Calculated properties

Q: What does GGA-PBEsol give for yttrium iridium germanide (YIr$_{4}$Ge$_{6}$) (space group I$\bar{4}$2m)?
A: The lowest zone-center optical phonon frequency (negative if imaginary) is 78.18 cm-1.

Task: estimate the GGA-PBEsol result for Ca$_{3}$Mg$_{4}$ intermetallic (space group P6$_{3}$/m).
Answer: lowest zone-center optical phonon frequency (negative if imaginary) 73.71 cm-1

Q: What does PET-MAD-S 1.6 (machine-learned potential) give for HfZr$_{3}$Pd$_{2}$ intermetallic (space group P4mm)?
A: The lowest zone-center optical phonon frequency (negative if imaginary) is 67.92 cm-1.

Task: estimate the PET-OMat-S (machine-learned potential) result for titanium niobium carbide (Ti$_{2}$Nb$_{2}$C$_{3}$) (space group C2/m).
Answer: lowest zone-center optical phonon frequency (negative if imaginary) 192.3 cm-1

Task: estimate the PET-OMat-S (machine-learned potential) result for Sc$_{3}$VRu$_{4}$ intermetallic (space group P4/mmm).
Answer: lowest zone-center optical phonon frequency (negative if imaginary) 64.86 cm-1

Task: estimate the MACE-MPA-0 (machine-learned potential) result for SrVCoP2 (space group I-4m2).
Answer: lowest zone-center optical phonon frequency (negative if imaginary) 92.41 cm-1

Q: What does rVV10 give for copper tin chloride (Cu$_{2}$SnCl$_{6}$) (space group R3)?
A: The lowest zone-center optical phonon frequency (negative if imaginary) is 62.47 cm-1.

Task: estimate the MACE-MPA-0 (machine-learned potential) result for V2WCr3 (space group Cmmm).
Answer: lowest zone-center optical phonon frequency (negative if imaginary) 149.0 cm-1

Task: estimate the GGA-PBEsol result for hafnium zirconium niobium nitride (Hf$_{2}$ZrNbN$_{4}$) (space group R$\bar{3}$m).
Answer: lowest zone-center optical phonon frequency (negative if imaginary) 93.46 cm-1

Task: estimate the GGA-PBEsol result for Ba2Pt3Zn6 (space group P-62m).
Answer: lowest zone-center optical phonon frequency (negative if imaginary) 55.48 cm-1

Task: estimate the vdW-DF-cx result for ScTiSi (space group P4/nmm).
Answer: lowest zone-center optical phonon frequency (negative if imaginary) 163.6 cm-1

Task: estimate the GGA-PBEsol result for strontium calcium sulfide (Sr$_{3}$CaS$_{4}$) (space group P4/mmm).
Answer: lowest zone-center optical phonon frequency (negative if imaginary) 63.09 cm-1

Task: estimate the PET-MAD-S 1.6 (machine-learned potential) result for LaPd$_{5}$Al$_{2}$ intermetallic (space group I4/mmm).
Answer: lowest zone-center optical phonon frequency (negative if imaginary) 71.65 cm-1

Task: estimate the GGA-PBEsol result for Nb$_{2}$RuAl$_{3}$ intermetallic (space group P6$_{3}$/mmc).
Answer: lowest zone-center optical phonon frequency (negative if imaginary) 96.31 cm-1

Task: estimate the GGA-PBEsol result for VNiGa intermetallic (space group P6$_{3}$/mmc).
Answer: lowest zone-center optical phonon frequency (negative if imaginary) 80.13 cm-1

Q: What does GGA-PBEsol give for BaMgAg (space group Pnma)?
A: The lowest zone-center optical phonon frequency (negative if imaginary) is 41.59 cm-1.

Q: What does PET-OMat-S (machine-learned potential) give for Sr$_{3}$Ni$_{3}$Ga$_{4}$ intermetallic (space group R3m)?
A: The lowest zone-center optical phonon frequency (negative if imaginary) is 68.56 cm-1.

Task: estimate the PET-OMAD-S (machine-learned potential) result for Rb2PdSSe (space group Imm2).
Answer: lowest zone-center optical phonon frequency (negative if imaginary) 57.53 cm-1

Task: estimate the PET-OMat-S (machine-learned potential) result for Zr$_{4}$GeSi (space group P4/mcc).
Answer: lowest zone-center optical phonon frequency (negative if imaginary) 124.3 cm-1

Q: What does GGA-PBEsol give for PtPd$_{2}$Al intermetallic (space group I4/mcm)?
A: The lowest zone-center optical phonon frequency (negative if imaginary) is 64.10 cm-1.

Q: What does rVV10 give for indium gallium selenide (In$_{7}$GaSe$_{8}$) (space group Cm)?
A: The lowest zone-center optical phonon frequency (negative if imaginary) is 39.01 cm-1.

Q: What does MACE-MPA-0 (machine-learned potential) give for BeZn$_{2}$SSe$_{2}$ (space group Imm2)?
A: The lowest zone-center optical phonon frequency (negative if imaginary) is 66.41 cm-1.

Task: estimate the MACE-MPA-0 (machine-learned potential) result for HfGeO4 (space group P-421m).
Answer: lowest zone-center optical phonon frequency (negative if imaginary) 104.6 cm-1

Q: What does MACE-MPA-0+D3(BJ) (machine-learned potential) give for SiAsS (space group P$\bar{1}$)?
A: The lowest zone-center optical phonon frequency (negative if imaginary) is 81.43 cm-1.

Q: What does GGA-PBEsol give for Ti$_{6}$CoCu intermetallic (space group I4/mmm)?
A: The lowest zone-center optical phonon frequency (negative if imaginary) is 119.1 cm-1.

Q: What does MACE-MPA-0 (machine-learned potential) give for Ti2Nb2CN3 (space group P4/mmm)?
A: The lowest zone-center optical phonon frequency (negative if imaginary) is 101.7 cm-1.

Q: What does PET-OMat-S+D3(BJ) (machine-learned potential) give for In$_{4}$Ga$_{2}$Te$_{3}$Se$_{3}$ (space group Cm)?
A: The lowest zone-center optical phonon frequency (negative if imaginary) is 33.22 cm-1.

Q: What does MEAM (force field) give for CrNi$_{5}$ intermetallic (space group P4/mmm)?
A: The lowest zone-center optical phonon frequency (negative if imaginary) is 106.5 cm-1.

Q: What does PET-OMAD-S (machine-learned potential) give for CsNa$_{2}$Bi intermetallic (space group P$\bar{3}$m1)?
A: The lowest zone-center optical phonon frequency (negative if imaginary) is 27.54 cm-1.

Q: What does GGA-PBEsol give for Pd6NiIn5 (space group Immm)?
A: The lowest zone-center optical phonon frequency (negative if imaginary) is 51.02 cm-1.

Task: estimate the GGA-PBEsol result for Ti$_{4}$AuC$_{2}$Sb (space group P$\bar{6}$m2).
Answer: lowest zone-center optical phonon frequency (negative if imaginary) 62.43 cm-1

Task: estimate the SevenNet-l3i5 (machine-learned potential) result for zirconium cobalt phosphide (ZrCo$_{2}$P$_{2}$) (space group P$\bar{3}$m1).
Answer: lowest zone-center optical phonon frequency (negative if imaginary) 135.3 cm-1